Simulation summary

Crystal & Case & Theory & Remark & Initial-state gallium 1s core-electron binding energy minus its mean value in the film without defects [eV] & Initial-state ΔBE(Ga 1s) vs. the same atom without the defect [eV] \\
\hline
amorphous In-Ga-O with In:Ga = 1:2 & Ga atom (bonded to 4 O; to 5 O without the defect; 2.45 Å from the defect) at an O vacancy (charge 0; the missing O was bonded to 3 Ga; nearest metals Ga at 1.5 Å, Ga at 1.5 Å, Ga at 2.4 Å, Ga at 3.0 Å and Ga at 3.0 Å) & r²SCAN & not checked against measurements; a learned potential made the glass; with the core hole its sign may differ & -0.15 & 0.18 \\
amorphous Ga-Zn-O with Ga:Zn = 5:1 & Ga atom (neighbours O at 1.83, 1.84 and 1.91 Å; H at 1.55 Å; nearest metal Ga at 2.98 Å; 1.55 Å from the defect) at interstitial H (charge -1; as H on metal; nearest metals Ga at 1.6 Å, Zn at 2.2 Å, Zn at 2.8 Å, Ga at 2.9 Å and Ga at 3.0 Å) & r²SCAN & not checked against measurements; a learned potential made the glass; usually not the lowest form at this charge; without the cell's charged background, about 0.2 eV higher per unit of positive charge; with the core hole its sign may differ & 0.05 & -0.18 \\
amorphous multicomponent oxide with In, Ga and Zn cations in a mole ratio of 1:2:1 & Ga atom (bonded to 5 O; 3.97 Å from the defect) at an O vacancy (charge +2; the missing O was bonded to 2 In and 1 Ga; nearest metals Ga at 2.4 Å, In at 2.4 Å, In at 2.4 Å, Zn at 3.0 Å and In at 3.6 Å) & r²SCAN & not checked against measurements; a learned potential made the glass; without the cell's charged background, about 0.2 eV higher per unit of positive charge; with the core hole its sign may differ & 0.23 & 0.17 \\
amorphous In-Ga-O with In:Ga = 1:5 & Ga atom (bonded to 4 O; 3.90 Å from the defect) at interstitial H (charge -1; as H on metal; nearest metals Ga at 1.6 Å, Ga at 2.3 Å, Ga at 2.4 Å, Ga at 2.8 Å and Ga at 3.0 Å) & r²SCAN & not checked against measurements; a learned potential made the glass; usually not the lowest form at this charge; without the cell's charged background, about 0.2 eV higher per unit of positive charge; with the core hole its sign may differ & 0.03 & -0.13 \\
amorphous-phase Ga$_2$O$_3$ & Ga atom (bonded to 4 O and 1 H; to 5 O without the defect; 2.02 Å from the defect) at an O vacancy holding one H (charge +1; as H on metal; the missing O was bonded to 3 Ga; nearest metals Ga at 2.0 Å, Ga at 2.0 Å, Ga at 2.2 Å, Ga at 3.1 Å and Ga at 3.3 Å) & r²SCAN & not checked against measurements; a learned potential made the glass; without the cell's charged background, about 0.2 eV higher per unit of positive charge; with the core hole its sign may differ & 0.58 & 0.69 \\
amorphous multicomponent oxide with In, Ga and Zn cations in a mole ratio of 3:2:1 & Ga atom (bonded to 4 O; 2.76 Å from the defect) at an O vacancy holding two H (charge +2; as one H on metal and a hydroxyl; the missing O was bonded to 2 In and 1 Ga; nearest metals In at 2.0 Å, In at 2.1 Å, Ga at 2.8 Å, Ga at 3.0 Å and Ga at 3.4 Å) & r²SCAN & not checked against measurements; a learned potential made the glass; without the cell's charged background, about 0.2 eV higher per unit of positive charge; with the core hole its sign may differ & 0.03 & 0.07 \\
amorphous Ga-Zn-O with Ga:Zn = 1:1 & Ga atom (neighbours O at 1.89, 1.96, 2.10, 2.17 and 2.27 Å; H at 1.63 Å; nearest metal Ga at 2.97 Å; 1.63 Å from the defect) at interstitial H (charge -1; as H on metal; nearest metals Ga at 1.6 Å, Zn at 2.2 Å, Ga at 2.5 Å, Zn at 2.9 Å and Zn at 3.0 Å) & r²SCAN & not checked against measurements; a learned potential made the glass; usually not the lowest form at this charge; without the cell's charged background, about 0.2 eV higher per unit of positive charge; with the core hole its sign may differ & -0.03 & -0.44 \\
amorphous Ga-Zn-O with Ga:Zn = 1:2 & Ga atom (bonded to 4 O; to 5 O without the defect; 2.18 Å from the defect) at an O vacancy with one H 2.1 Å away (charge +1; as H on metal; the missing O was bonded to 3 Ga; the metals nearest to the vacant site are Ga at 1.9 Å, Ga at 2.2 Å, Ga at 2.4 Å, Zn at 2.6 Å and Zn at 2.7 Å) & r²SCAN & not checked against measurements; a learned potential made the glass; without the cell's charged background, about 0.2 eV higher per unit of positive charge; with the core hole its sign may differ & 0.08 & 0.12 \\
amorphous In-Ga-O with In:Ga = 1:1 & Ga atom (neighbours O at 1.84, 2.00, 2.00 and 2.05 Å; H at 1.64 Å; nearest metal In at 3.29 Å; 1.64 Å from the defect) at an O vacancy with one H 3.3 Å away (charge -1; as H on metal; the missing O was bonded to 1 In and 2 Ga; the metals nearest to the vacant site are In at 1.5 Å, Ga at 1.7 Å, Ga at 2.7 Å, Ga at 3.5 Å and In at 3.7 Å) & r²SCAN & not checked against measurements; a learned potential made the glass; metals trap two of the electrons, and in HSE06 such forms are almost never as stable as charge +1; without the cell's charged background, about 0.2 eV higher per unit of positive charge; with the core hole its sign may differ & 0.36 & -0.04 \\
amorphous multicomponent oxide with In, Ga and Zn cations in a mole ratio of 4:1:1 & Ga atom (bonded to 4 O; 3.93 Å from the defect) at an O vacancy holding one H (charge -1; as H on metal; the missing O was bonded to 3 In and 1 Zn; nearest metals In at 1.9 Å, Zn at 2.2 Å, In at 2.3 Å, In at 2.5 Å and Ga at 3.2 Å) & r²SCAN & not checked against measurements; a learned potential made the glass; it may ionize in a larger cell; metals trap two of the electrons, and in HSE06 such forms are almost never as stable as charge +1; without the cell's charged background, about 0.2 eV higher per unit of positive charge; with the core hole its sign may differ & -0.10 & 0.00 \\
amorphous multicomponent oxide with In, Ga and Zn cations in a mole ratio of 1:3:2 & Ga atom (bonded to 4 O; 3.96 Å from the defect) at interstitial H (charge +1; as a hydroxyl; nearest metals Zn at 2.2 Å, Zn at 2.4 Å, In at 2.6 Å, Zn at 2.6 Å and Ga at 2.9 Å) & r²SCAN & not checked against measurements; a learned potential made the glass; without the cell's charged background, about 0.2 eV higher per unit of positive charge; with the core hole its sign may differ & 0.24 & 0.11 \\
amorphous Ga-Zn-O with Ga:Zn = 2:1 & Ga atom (bonded to 4 O; 3.46 Å from the defect) at interstitial H (charge +1; as a hydroxyl; nearest metals Ga at 2.3 Å, Zn at 2.6 Å, Zn at 2.6 Å, Ga at 3.0 Å and Zn at 3.3 Å) & r²SCAN & not checked against measurements; a learned potential made the glass; without the cell's charged background, about 0.2 eV higher per unit of positive charge; with the core hole its sign may differ & 0.07 & 0.15 \\
amorphous multicomponent oxide with In, Ga and Zn cations in a mole ratio of 2:1:3 & Ga atom (bonded to 4 O; 2.72 Å from the defect) at interstitial H (charge -1; as a hydroxyl; nearest metals Zn at 2.5 Å, Zn at 2.6 Å, Zn at 2.6 Å, Ga at 2.7 Å and In at 2.7 Å) & r²SCAN & not checked against measurements; a learned potential made the glass; it may ionize in a larger cell; metals trap two of the electrons, and in HSE06 such forms are almost never as stable as charge +1; without the cell's charged background, about 0.2 eV higher per unit of positive charge; with the core hole its sign may differ & 0.26 & 0.13 \\
amorphous multicomponent oxide with In, Ga and Zn cations in a mole ratio of 1:4:1 & Ga atom (with a share of the trapped electrons; neighbours O at 1.90, 1.91 and 1.93 Å; nearest metal In at 2.68 Å; 3.85 Å from the defect) at interstitial H (charge -1; as a hydroxyl; nearest metals Ga at 2.5 Å, In at 2.7 Å, In at 2.8 Å, In at 3.2 Å and Ga at 3.2 Å) & r²SCAN & not checked against measurements; a learned potential made the glass; metals trap two of the electrons, and in HSE06 such forms are almost never as stable as charge +1; without the cell's charged background, about 0.2 eV higher per unit of positive charge; with the core hole its sign may differ & -0.60 & -0.55 \\
amorphous In-Ga oxide (In:Ga = 3:1) & Ga atom (bonded to 5 O; to 6 O without the defect; 2.10 Å from the defect) at an O vacancy (charge 0; the missing O was bonded to 3 In and 1 Ga; nearest metals In at 1.8 Å, In at 2.0 Å, Ga at 2.1 Å, In at 2.7 Å and Ga at 3.7 Å) & r²SCAN & not checked against measurements; a learned potential made the glass; it may ionize in a larger cell; with the core hole its sign may differ & 0.21 & 0.29 \\
a-InGaZnO$_4$ model prepared by cooling at 3 K/ps & Ga atom (bonded to 5 O; 3.66 Å from the defect) at an O vacancy holding one H (charge -1; as H on metal; the missing O was bonded to 2 Ga and 2 Zn; nearest metals Ga at 1.6 Å, Zn at 1.7 Å, Zn at 2.0 Å, Ga at 2.5 Å and Zn at 3.4 Å) & r²SCAN & not checked against measurements; a learned potential made the glass; it may ionize in a larger cell; metals trap two of the electrons, and in HSE06 such forms are almost never as stable as charge +1; without the cell's charged background, about 0.2 eV higher per unit of positive charge; with the core hole its sign may differ & -0.09 & -0.06 \\
amorphous multicomponent oxide with In, Ga and Zn cations in a mole ratio of 3:1:2 & Ga atom (bonded to 4 O; 3.38 Å from the defect) at interstitial H (charge -1; as a hydroxyl; nearest metals Zn at 2.4 Å, Zn at 2.5 Å, Ga at 2.9 Å, Ga at 3.2 Å and In at 3.3 Å) & r²SCAN & not checked against measurements; a learned potential made the glass; it may ionize in a larger cell; metals trap two of the electrons, and in HSE06 such forms are almost never as stable as charge +1; includes a lasting rearrangement of the glass; without the cell's charged background, about 0.2 eV higher per unit of positive charge; with the core hole its sign may differ & -0.18 & -0.18 \\
amorphous multicomponent oxide with In, Ga and Zn cations in a mole ratio of 3:1:1 & Ga atom (neighbours O at 1.80, 1.80, 1.84 and 1.88 Å; nearest metal Ga at 2.92 Å; 2.58 Å from the defect) at interstitial H (charge +1; as a hydroxyl; nearest metals In at 2.5 Å, Ga at 2.6 Å, Zn at 2.6 Å, In at 2.6 Å and In at 2.7 Å) & r²SCAN & not checked against measurements; a learned potential made the glass; without the cell's charged background, about 0.2 eV higher per unit of positive charge; with the core hole its sign may differ & -0.03 & 0.23 \\
amorphous multicomponent oxide with In, Ga and Zn cations in a mole ratio of 2:3:1 & Ga atom (bonded to 4 O; 2.47 Å from the defect) at an O vacancy holding two H (charge +2; as one H on metal and a hydroxyl; the missing O was bonded to 1 In and 2 Ga; nearest metals Ga at 1.8 Å, In at 2.2 Å, Ga at 2.5 Å, Ga at 3.4 Å and Ga at 3.8 Å) & r²SCAN & not checked against measurements; a learned potential made the glass; without the cell's charged background, about 0.2 eV higher per unit of positive charge; with the core hole its sign may differ & 0.14 & 0.47 \\